First-principles data

According to r²SCAN on HSE06 geometries, Cd on the Ga site adjacent to Mg on the Ga site in wurtzite gallium nitride (charge -1, spin 1/2, about Cs symmetry, nucleus: Cd with 4 N at 2.14 to 2.25 Å, part of the defect, 2.25 Å from the atom with the most spin) (remark: the isotropic part lacks core polarization) has an A_iso(¹¹¹Cd) of 340 MHz and an axial hyperfine parameter b of ¹¹¹Cd (defined by A∥ = a + 2b) of -45.1 MHz.
According to DD-PBE0 on HSE06 geometries, Cd on Ge's site in rutile GeO2 (space group P42/mnm) (charge -1, spin 1/2, about D2h symmetry, nucleus: Cd with 6 O at 2.07 to 2.11 Å, part of the defect and with the most spin) (remark: the isotropic part lacks core polarization) has an A_iso(¹¹¹Cd) of 448 MHz and an axial hyperfine parameter b of ¹¹¹Cd (defined by A∥ = a + 2b) of 93.2 MHz.
According to DD-PBE0 on HSE06 geometries, Cd on the Ga site adjacent to a P vacancy in zincblende gallium phosphide (space group F4̄3m, #216) (charge +1, spin 1/2, about Cs symmetry, nucleus: Cd with 3 P at 2.49 Å, part of the defect, 3.96 Å from the atom with the most spin) (remark: this charge is never the stable one; the isotropic part lacks core polarization) has an A_iso(¹¹¹Cd) of -76.3 MHz and an axial hyperfine parameter b of ¹¹¹Cd (defined by A∥ = a + 2b) of -27.2 MHz.